When one CO2 molecule on free-standing monolayer h-BN with a ten-atom hole (two fused rings) whose 8 rim atoms each carry one H (transition state for passage through the defect, whose two faces differ after relaxation, one taken as the upper) is calculated with r2SCAN+rVV10, the calculated gap between the highest occupied and lowest unoccupied states at Γ for a sheet supercell of 94 atoms is 4.88 eV.